crystal  space group  case  method  remark  result
Ba(H2PO2)2  Ccce  holes  HSE06 + SOC  -  Seebeck coefficient at 900 K and a carrier concentration of 1e+18 cm⁻³ 735 uV/K; Seebeck coefficient at 900 K and a carrier concentration of 1e+19 cm⁻³ 536 uV/K; Seebeck coefficient at 900 K and a carrier concentration of 1e+20 cm⁻³ 339 uV/K; Seebeck coefficient at 900 K and a carrier concentration of 1e+21 cm⁻³ 152 uV/K
SrB4O7  Pmn21  holes  r2SCAN + SOC  The holes are so heavy that they may hop rather than move in bands, which the calculation assumes  Seebeck coefficient at 900 K and a carrier concentration of 1e+18 cm⁻³ 850 uV/K; Seebeck coefficient at 900 K and a carrier concentration of 1e+19 cm⁻³ 652 uV/K; Seebeck coefficient at 900 K and a carrier concentration of 1e+20 cm⁻³ 453 uV/K; Seebeck coefficient at 900 K and a carrier concentration of 1e+21 cm⁻³ 255 uV/K
AlSiO3  P-31m  holes  r2SCAN + SOC  -  Seebeck coefficient at 900 K and a carrier concentration of 1e+18 cm⁻³ 709 uV/K; Seebeck coefficient at 900 K and a carrier concentration of 1e+19 cm⁻³ 511 uV/K; Seebeck coefficient at 900 K and a carrier concentration of 1e+20 cm⁻³ 318 uV/K; Seebeck coefficient at 900 K and a carrier concentration of 1e+21 cm⁻³ 159 uV/K
Cu2CdGeSe3S  Cm  electrons  r2SCAN + SOC  The undoped crystal's own electrons and holes change the coefficient by 10 μV/K or more up to 10¹⁸ per cm³ at 600 K and up to 10¹⁹ at 900 K, and the second set's often at heavier doping and lower temperature too. Those values hang on the gap, and on giving electrons and holes the same relaxation time. r2SCAN usually makes a gap too narrow. HSE06 gives these bands a gap of 0.97 eV  Seebeck coefficient at 900 K and a carrier concentration of 1e+18 cm⁻³ -126 uV/K; Seebeck coefficient at 900 K and a carrier concentration of 1e+19 cm⁻³ -154 uV/K; Seebeck coefficient at 900 K and a carrier concentration of 1e+20 cm⁻³ -115 uV/K
SiO2  Ibam  holes  HSE06 + SOC  -  Seebeck coefficient at 900 K and a carrier concentration of 1e+18 cm⁻³ 858 uV/K; Seebeck coefficient at 900 K and a carrier concentration of 1e+19 cm⁻³ 660 uV/K; Seebeck coefficient at 900 K and a carrier concentration of 1e+20 cm⁻³ 461 uV/K; Seebeck coefficient at 900 K and a carrier concentration of 1e+21 cm⁻³ 262 uV/K
SnSe5  C2/m  electrons  r2SCAN + SOC  The undoped crystal's own electrons and holes change the coefficient by 10 μV/K or more up to 10¹⁸ per cm³ at 600 K and up to 10¹⁹ at 900 K, and the second set's often at heavier doping and lower temperature too. Those values hang on the gap, and on giving electrons and holes the same relaxation time. r2SCAN usually makes a gap too narrow. HSE06 gives these bands a gap of 0.76 eV  Seebeck coefficient at 900 K and a carrier concentration of 1e+18 cm⁻³ -182 uV/K; Seebeck coefficient at 900 K and a carrier concentration of 1e+19 cm⁻³ -302 uV/K; Seebeck coefficient at 900 K and a carrier concentration of 1e+20 cm⁻³ -216 uV/K; Seebeck coefficient at 900 K and a carrier concentration of 1e+21 cm⁻³ -82 uV/K
Sr2ScInS5  Cmc21  electrons  HSE06 + SOC  -  Seebeck coefficient at 900 K and a carrier concentration of 1e+18 cm⁻³ -605 uV/K; Seebeck coefficient at 900 K and a carrier concentration of 1e+19 cm⁻³ -407 uV/K; Seebeck coefficient at 900 K and a carrier concentration of 1e+20 cm⁻³ -218 uV/K; Seebeck coefficient at 900 K and a carrier concentration of 1e+21 cm⁻³ -67 uV/K
hexagonal Li2O2  P63/mmc  electrons  HSE06 + SOC  -  Seebeck coefficient at 900 K and a carrier concentration of 1e+18 cm⁻³ -680 uV/K; Seebeck coefficient at 900 K and a carrier concentration of 1e+19 cm⁻³ -482 uV/K; Seebeck coefficient at 900 K and a carrier concentration of 1e+20 cm⁻³ -287 uV/K; Seebeck coefficient at 900 K and a carrier concentration of 1e+21 cm⁻³ -119 uV/K
Na8SnSi6O18  R-3m  holes  HSE06 + SOC  The holes are so heavy that they may hop rather than move in bands, which the calculation assumes  Seebeck coefficient at 900 K and a carrier concentration of 1e+18 cm⁻³ 879 uV/K; Seebeck coefficient at 900 K and a carrier concentration of 1e+19 cm⁻³ 681 uV/K; Seebeck coefficient at 900 K and a carrier concentration of 1e+20 cm⁻³ 482 uV/K; Seebeck coefficient at 900 K and a carrier concentration of 1e+21 cm⁻³ 283 uV/K
Ag3(NO3)2(N3)  Cmc21  electrons  HSE06 + SOC  -  Seebeck coefficient at 900 K and a carrier concentration of 1e+18 cm⁻³ -764 uV/K; Seebeck coefficient at 900 K and a carrier concentration of 1e+19 cm⁻³ -565 uV/K; Seebeck coefficient at 900 K and a carrier concentration of 1e+20 cm⁻³ -366 uV/K; Seebeck coefficient at 900 K and a carrier concentration of 1e+21 cm⁻³ -166 uV/K
Lu6WO12  R-3  holes  r2SCAN + SOC  The holes are so heavy that they may hop rather than move in bands, which the calculation assumes  Seebeck coefficient at 900 K and a carrier concentration of 1e+18 cm⁻³ 832 uV/K; Seebeck coefficient at 900 K and a carrier concentration of 1e+19 cm⁻³ 633 uV/K; Seebeck coefficient at 900 K and a carrier concentration of 1e+20 cm⁻³ 435 uV/K; Seebeck coefficient at 900 K and a carrier concentration of 1e+21 cm⁻³ 235 uV/K
Sr2In2O5  C2/m  electrons  HSE06 + SOC  -  Seebeck coefficient at 900 K and a carrier concentration of 1e+18 cm⁻³ -481 uV/K; Seebeck coefficient at 900 K and a carrier concentration of 1e+19 cm⁻³ -286 uV/K; Seebeck coefficient at 900 K and a carrier concentration of 1e+20 cm⁻³ -117 uV/K
Mg2Si5N8  Cc  holes  HSE06 + SOC  -  Seebeck coefficient at 900 K and a carrier concentration of 1e+18 cm⁻³ 776 uV/K; Seebeck coefficient at 900 K and a carrier concentration of 1e+19 cm⁻³ 578 uV/K; Seebeck coefficient at 900 K and a carrier concentration of 1e+20 cm⁻³ 379 uV/K; Seebeck coefficient at 900 K and a carrier concentration of 1e+21 cm⁻³ 180 uV/K
BaB2S4  Cc  holes  r2SCAN + SOC  -  Seebeck coefficient at 900 K and a carrier concentration of 1e+18 cm⁻³ 812 uV/K; Seebeck coefficient at 900 K and a carrier concentration of 1e+19 cm⁻³ 614 uV/K; Seebeck coefficient at 900 K and a carrier concentration of 1e+20 cm⁻³ 416 uV/K; Seebeck coefficient at 900 K and a carrier concentration of 1e+21 cm⁻³ 217 uV/K
SrAl2GeO6  C2/c  holes  r2SCAN + SOC  -  Seebeck coefficient at 900 K and a carrier concentration of 1e+18 cm⁻³ 761 uV/K; Seebeck coefficient at 900 K and a carrier concentration of 1e+19 cm⁻³ 562 uV/K; Seebeck coefficient at 900 K and a carrier concentration of 1e+20 cm⁻³ 366 uV/K; Seebeck coefficient at 900 K and a carrier concentration of 1e+21 cm⁻³ 180 uV/K
CuNbF6  Fm-3m  electrons  r2SCAN + SOC  The undoped crystal's own electrons and holes change the coefficient by 10 μV/K or more up to 10²⁰ per cm³ at 600 K and up to 10²¹ at 900 K, and the second set's often at heavier doping and lower temperature too. Those values, of which some even have their sign reversed, hang on the gap, and on giving electrons and holes the same relaxation time. r2SCAN usually makes a gap too narrow. HSE06 gives these bands a gap of 1.89 eV; The electrons are so heavy that they may hop rather than move in bands, which the calculation assumes  Seebeck coefficient at 900 K and a carrier concentration of 1e+18 cm⁻³ 299 uV/K; Seebeck coefficient at 900 K and a carrier concentration of 1e+19 cm⁻³ 294 uV/K; Seebeck coefficient at 900 K and a carrier concentration of 1e+20 cm⁻³ 229 uV/K; Seebeck coefficient at 900 K and a carrier concentration of 1e+21 cm⁻³ -197 uV/K
K4ZnAs2  R-3m  electrons  r2SCAN + SOC  -  Seebeck coefficient at 900 K and a carrier concentration of 1e+18 cm⁻³ -470 uV/K; Seebeck coefficient at 900 K and a carrier concentration of 1e+19 cm⁻³ -278 uV/K; Seebeck coefficient at 900 K and a carrier concentration of 1e+20 cm⁻³ -113 uV/K
Sr2GeSe2S2  Ama2  electrons  r2SCAN + SOC  -  Seebeck coefficient at 900 K and a carrier concentration of 1e+18 cm⁻³ -564 uV/K; Seebeck coefficient at 900 K and a carrier concentration of 1e+19 cm⁻³ -367 uV/K; Seebeck coefficient at 900 K and a carrier concentration of 1e+20 cm⁻³ -181 uV/K; Seebeck coefficient at 900 K and a carrier concentration of 1e+21 cm⁻³ -44 uV/K
Sr3P6O6N8  P-3  electrons  r2SCAN + SOC  -  Seebeck coefficient at 900 K and a carrier concentration of 1e+18 cm⁻³ -647 uV/K; Seebeck coefficient at 900 K and a carrier concentration of 1e+19 cm⁻³ -450 uV/K; Seebeck coefficient at 900 K and a carrier concentration of 1e+20 cm⁻³ -262 uV/K; Seebeck coefficient at 900 K and a carrier concentration of 1e+21 cm⁻³ -114 uV/K
PdSiSe3  C2/m  electrons  r2SCAN + SOC  The undoped crystal's own electrons and holes change the coefficient by 10 μV/K or more up to 10¹⁸ per cm³ at 900 K, and the second set's often at heavier doping and lower temperature too. Those values hang on the gap, and on giving electrons and holes the same relaxation time. r2SCAN usually makes a gap too narrow. HSE06 gives these bands a gap of 1.82 eV  Seebeck coefficient at 900 K and a carrier concentration of 1e+18 cm⁻³ -630 uV/K; Seebeck coefficient at 900 K and a carrier concentration of 1e+19 cm⁻³ -456 uV/K; Seebeck coefficient at 900 K and a carrier concentration of 1e+20 cm⁻³ -267 uV/K; Seebeck coefficient at 900 K and a carrier concentration of 1e+21 cm⁻³ -117 uV/K
PtAlTaO6  P42nm  holes  HSE06 + SOC  -  Seebeck coefficient at 900 K and a carrier concentration of 1e+18 cm⁻³ 822 uV/K; Seebeck coefficient at 900 K and a carrier concentration of 1e+19 cm⁻³ 624 uV/K; Seebeck coefficient at 900 K and a carrier concentration of 1e+20 cm⁻³ 425 uV/K; Seebeck coefficient at 900 K and a carrier concentration of 1e+21 cm⁻³ 225 uV/K
rhombohedral perovskite LaGaO3  -  holes  HSE06 + SOC  -  Seebeck coefficient at 900 K and a carrier concentration of 1e+18 cm⁻³ 874 uV/K; Seebeck coefficient at 900 K and a carrier concentration of 1e+19 cm⁻³ 676 uV/K; Seebeck coefficient at 900 K and a carrier concentration of 1e+20 cm⁻³ 477 uV/K; Seebeck coefficient at 900 K and a carrier concentration of 1e+21 cm⁻³ 281 uV/K
LaCuSe2  P21/c  electrons  r2SCAN + SOC  -  Seebeck coefficient at 900 K and a carrier concentration of 1e+18 cm⁻³ -611 uV/K; Seebeck coefficient at 900 K and a carrier concentration of 1e+19 cm⁻³ -419 uV/K; Seebeck coefficient at 900 K and a carrier concentration of 1e+20 cm⁻³ -240 uV/K; Seebeck coefficient at 900 K and a carrier concentration of 1e+21 cm⁻³ -112 uV/K
CaY2Te4  P2/m  holes  r2SCAN + SOC  The undoped crystal's own electrons and holes change the coefficient by 10 μV/K or more up to 10¹⁹ per cm³ at 900 K, and the second set's often at heavier doping and lower temperature too. Those values hang on the gap, and on giving electrons and holes the same relaxation time. r2SCAN usually makes a gap too narrow. HSE06 gives these bands a gap of 0.90 eV  Seebeck coefficient at 900 K and a carrier concentration of 1e+18 cm⁻³ 93 uV/K; Seebeck coefficient at 900 K and a carrier concentration of 1e+19 cm⁻³ 368 uV/K; Seebeck coefficient at 900 K and a carrier concentration of 1e+20 cm⁻³ 211 uV/K; Seebeck coefficient at 900 K and a carrier concentration of 1e+21 cm⁻³ 71 uV/K